compound & symmetry & case & theory & remark & result & measured \\
\hline
monoclinic ordered Si$_{0.5}$Ge$_{2.5}$N$_{4}$ & Pm & (001) in-plane biaxial strain of +1.5%, no out-of-plane cell relaxation & HSE06@PBE & - & theoretical smallest direct gap 3.712 eV & - \\
monoclinic ZnMnS$_{2}$ & Cm & - & RPBE & doubtful & hole mass (harmonic mean over directions) 0.971 m_e & - \\
orthorhombic PdZrSi$_{2}$ & Pmn2$_{1}$ & uniaxial [001] strain of +1% & PET-MAD-S 1.6 (machine-learned potential) & - & volume 16 Å³ per atom & - \\
antiperovskite NiFe$_{3}$N & - & uniaxial [110] strain of -0.75% & PBEsol & - & spin polarisation near the Fermi level -42.41 %; largest spin moment on one atom 2.276 μB; energy relative to the unstrained cell 0.489 meV/atom; uniaxial stress, positive in tension -1.402 GPa & - \\
rhombohedral GeSi$_{11}$ & R3 & - & r²SCAN & - & volume 20 Å³ per atom & - \\
cubic SnCo$_{2}$Li & Fm$\bar{3}$m & - & PBEsol & - & energy of formation 0.0 eV per atom & - \\
Pb3PtS8 & R-3m & - & RPBE & - & theoretical band gap 0.3 eV & - \\
layered alpha-AlLiO$_{2}$ & - & biaxially strained by -1% in the (0001) plane & WC & - & theoretical band gap 6.7 eV & - \\
ordered Cd$_{0.5}$Hg$_{0.5}$Br$_{2}$ & - & 2D sheet & HSE06@PBE & - & theoretical band gap 3.3 eV & - \\
AgP$_{2}$BiSe$_{6}$ & - & 2D sheet, biaxial strain ε$_{∥}$ = +3% & PBE & - & mean distance to the nearest neighbour 2.373 Å; height between the outermost atoms 3.519 Å; shortest distance from Se to its first shell of neighbours 2.220 Å; longest distance from Se to its first shell of neighbours 2.221 Å & - \\
tetragonal ordered Cd$_{0.5}$Zn$_{0.5}$S & P$\bar{4}$m2 & - & WC & - & energy of formation -0.7 eV per atom & - \\
rhombohedral VTaS$_{2}$ & R$\bar{3}$m & - & TPSS & doubtful & net moment 0.2 μB per atom & - \\
Bi2Ru2O7 & Fd-3m & -1% biaxial strain in the (110) plane & LDA & - & volume 12 Å³ per atom & - \\
WSSe & - & 2D sheet, biaxial strain ε$_{∥}$ = +2.4% & PET-OMAD-S (machine-learned potential) & without LO-TO splitting & top optical phonon 403 cm⁻¹ & - \\
wurtzite BeTe & P6$_{3}$mc & uniaxial [11$\bar{2}$0] strain of +1.5% & PBEsol & - & volume 22 Å³ per atom & - \\
M'-TaYO$_{4}$ & P2/c & biaxially strained by +1.5% in the (100) plane & LDA & - & mean electron mass 1.58 electron masses & - \\
cubic SnCs$_{2}$F$_{6}$ & Fm$\bar{3}$m & - & LDA & - & energy of formation -3.0 eV per atom & - \\
monoclinic Pt$_{3}$HfSi$_{4}$ & Pm & uniaxial [100] strain of +1.6% & r²SCAN & - & volume 16 Å³ per atom & - \\
L12 Fe$_{3}$Pt & - & - & LDA (VWN) & - & net moment 2.1 μB per atom & saturation moment per atom = 2.2 μB (Cu3Au (L1_2) type, ordered, extrapolated to 0 K, magnetization) \\
monoclinic Mg$_{3}$N$_{2}$O$_{8}$ & P2$_{1}$/c & uniaxial [001] strain of -2% & PBE0@PBE & - & theoretical band gap 8.0 eV & - \\
In3PAsSb & Cm & +0.75% biaxial strain in the (001) plane & PET-MAD-S 1.6 (machine-learned potential) & - & volume 30 Å³ per atom & - \\
orthorhombic Al$_{3}$InSc$_{2}$N$_{6}$ & Amm2 & (001) in-plane biaxial strain of +2%, no out-of-plane cell relaxation & PBE & - & mean distance to the nearest neighbour 2.064 Å; shortest distance from Al to its first shell of neighbours 1.990 Å & - \\
orthorhombic ordered Hf$_{0.25}$Zr$_{0.75}$O$_{2}$ & Pmmm & - & WC & - & theoretical smallest direct gap 3.319 eV & - \\
rock-salt HfC & Fm-3m & -0.5% biaxial strain in the (110) plane & PET-MAD-S 1.6 (machine-learned potential) & - & energy relative to the unstrained cell 1.004 meV/atom; mean in-plane stress, positive in tension -2.564 GPa & - \\